Simulation summary

MnZr₂Al in No. 225; PET-OMat-S (machine-learned potential); K0 125 GPa
TiSn₂SiO₈ in No. 12; MACE-MPA-0 (machine-learned potential); atomic volume 10.9 Å³/atom